First-principles data

We ran PBEsol on Th2ZnGa3 (Fmmm) and found that its volume is 21.5 A^3/atom.
When tetragonal Ni₄CuZn₃ (I4/mmm, no. 139) is calculated with r2SCAN, the net spin moment is 0.00 μB per atom.